DFT results

orthorhombic AgAl$_5$ [Pmmm, orthorhombic] by DFT (PBEsol) => mean density of states in a window of roughly ±0.2 eV centred on E$_F$ 0.371 states/eV per atom, Voigt–Reuss–Hill shear modulus 24.78 GPa, modulus of elasticity (Hill average) 67.97 GPa, ν$_{VRH}$ 0.371, longitudinal acoustic velocity (polycrystalline average) 5.420 km s⁻¹, transverse wave speed c$_T$ in a polycrystalline solid 2.450 km s⁻¹
hexagonal CaRhAs [P$\bar{6}$m2, hexagonal] by PBEsol+SOC => mean density of states in a window of roughly ±0.2 eV centred on E$_F$ 0.759 states/eV per atom, average Fermi velocity 4.492 10⁵ m/s
tetragonal TaPt [P4/mmm, tetragonal] by HISS => mean density of states in a window of roughly ±0.2 eV centred on E$_F$ 0.347 states/eV per atom, average Fermi velocity 8.531 10⁵ m/s, Voigt–Reuss–Hill shear modulus 144.6 GPa, modulus of elasticity (Hill average) 370.5 GPa, single-crystal elastic constant C11 565.5 GPa, single-crystal elastic constant C12 98.51 GPa
tetragonal ordered TiIn$_{0.2}$Al$_{0.8}$ [P4/mmm, tetragonal] by DFT (LDA) => mean density of states in a window of roughly ±0.2 eV centred on E$_F$ 0.853 states/eV per atom
tetragonal Pd$_3$Au [I4/mmm, tetragonal], -2.25% biaxial strain in (100), no Poisson relaxation by hybrid DFT (HSE06) => mean density of states in a window of roughly ±0.2 eV centred on E$_F$ 0.923 states/eV per atom, average Fermi velocity 3.973 10⁵ m/s, strain energy E$_s$ 17.63 meV/atom, mean biaxial stress (tension positive) -8.439 GPa
cubic W$_3$Te [Pm$\bar{3}$n, cubic] by MS-PBEl => mean density of states in a window of roughly ±0.2 eV centred on E$_F$ 0.633 states/eV per atom
tetragonal W$_4$MoAl [P4/mmm, tetragonal] by OFR2 => mean density of states in a window of roughly ±0.2 eV centred on E$_F$ 1.064 states/eV per atom
tetragonal Y$_2$HfP$_3$ [I4/mmm, tetragonal] by DFT (r2SCAN) => mean density of states in a window of roughly ±0.2 eV centred on E$_F$ 0.233 states/eV per atom, ħω_p (directional average) 4.528 eV, ħω_p,ab 4.523 eV, Drude plasma energy ħω_p along the c axis 4.539 eV, directionally averaged resistivity–mean free path product 20.15 10⁻¹⁶ Ω m², ρ$_{0λ}$ within the basal plane 19.99 10⁻¹⁶ Ω m²
Mn2P [P4/nmm], on the lattice of Mn2As by DFT (r2SCAN) => mean density of states in a window of roughly ±0.2 eV centred on E$_F$ 0.569 states/eV per atom, spin polarisation of the electronic states near the Fermi level -6.68 %, highest spin magnetic moment among all atomic sites 4.113 Bohr magnetons [experiment: unstrained Mn2P (hexagonal, P-62m): ordered moment 0.02 μB (for Mn, 4.2 K, Mn I site)]
tetragonal V$_5$Fe [P4/mmm, tetragonal] by HSE12s => mean density of states in a window of roughly ±0.2 eV centred on E$_F$ 0.813 states/eV per atom
tetragonal PtAl$_4$Si [P4/mmm, tetragonal] by optB88-vdW => mean density of states in a window of roughly ±0.2 eV centred on E$_F$ 0.281 states/eV per atom
trigonal SrLaAg$_2$Bi$_2$ [P$\bar{3}$m1, trigonal] by optPBE-vdW => mean density of states in a window of roughly ±0.2 eV centred on E$_F$ 0.432 states/eV per atom
hexagonal BaAg$_5$ [P6/mmm, hexagonal] by DFT (PBEsol) => mean density of states in a window of roughly ±0.2 eV centred on E$_F$ 0.491 states/eV per atom, ħω_p (directional average) 5.006 eV, ħω_p,ab 3.803 eV, Drude plasma energy ħω_p along the c axis 6.801 eV, directionally averaged resistivity–mean free path product 13.77 10⁻¹⁶ Ω m², ρ$_{0λ}$ within the basal plane 18.59 10⁻¹⁶ Ω m²
monoclinic In$_2$Al$_2$N$_3$As [Pm, monoclinic] by SOGGA => mean density of states in a window of roughly ±0.2 eV centred on E$_F$ 0.123 states/eV per atom
tetragonal Zr$_5$VAu$_2$ [P$\bar{4}$m2, tetragonal] by hybrid DFT (HSE06) (remark: not the ground state) => mean density of states in a window of roughly ±0.2 eV centred on E$_F$ 0.494 states/eV per atom, spin polarisation of the electronic states near the Fermi level -8.57 %, highest spin magnetic moment among all atomic sites 2.490 Bohr magnetons
Sr2Pd2Ag [Immm] by TM => mean density of states in a window of roughly ±0.2 eV centred on E$_F$ 0.345 states/eV per atom